| Crystal | Symmetry | Theory | Remark | top zone-centre optical mode [cm^-1] |
|---|---|---|---|---|
| YbKP3O9 | P-6c2 | DFT (r2SCAN) | without LO-TO splitting | 1296 |
| NiTi3V2P6O24 | R3 | r2SCAN+U | without LO-TO splitting | 1270 |
| strontium metaantimonate | P63/mcm | DFT (r2SCAN) | without LO-TO splitting | 688 |
| Ba3Mn2V4O14F2 | C2/m | r2SCAN+U | without LO-TO splitting | 918 |
| TbLiO2 | Pnma | DFT (r2SCAN) | without LO-TO splitting | 677 |
| GaCa2GeN | P21/m | DFT (r2SCAN) | without LO-TO splitting | 662 |
| WLaSrBaO6 | P-1 | r2SCAN+U | without LO-TO splitting | 767 |
| Sn2PbCl6 | P21/c | r2SCAN+rVV10 | has imaginary modes; without LO-TO splitting | 252 |
| TaTiSbO6 | P-1 | DFT (r2SCAN) | without LO-TO splitting | 890 |
| GaPt2Zr2Sb | I-42d | DFT (r2SCAN) | without LO-TO splitting | 236 |
| C6H8N2NiO4S | Cmcm | r2SCAN+rVV10 | without LO-TO splitting | 3496 |
| SnMnLaCaO6 | P1 | r2SCAN+U | without LO-TO splitting | 695 |
| Bi2Ag5F12 | C2/m | DFT (r2SCAN) | has imaginary modes; without LO-TO splitting | 423 |
| Al3Zr4 | P6/mmm | DFT (r2SCAN) | without LO-TO splitting | 388 |
| Pb2LiNa3O6 | C2/m | DFT (r2SCAN) | without LO-TO splitting | 504 |
| Pd2CuBaF8 | P-1 | DFT (r2SCAN) | without LO-TO splitting | 545 |
| Nb3LaO9 | C2 | DFT (r2SCAN) | without LO-TO splitting | 945 |
| TiCr2Te4 | C2/m | r2SCAN+rVV10 | without LO-TO splitting | 242 |
| KPH2S2 | C2/c | DFT (r2SCAN) | without LO-TO splitting | 2382 |
| VTiCa2O6 | P21/c | r2SCAN+U | has imaginary modes; without LO-TO splitting | 806 |
| YWN3 | C2/c | DFT (r2SCAN) | without LO-TO splitting | 1048 |
| SrGeS2 | Pm | DFT (r2SCAN) | without LO-TO splitting | 347 |
| Cs3In2I7 | I4/mmm | r2SCAN+rVV10 | has imaginary modes; without LO-TO splitting | 130 |
| Zn7MgO8 | Cm | DFT (r2SCAN) | without LO-TO splitting | 554 |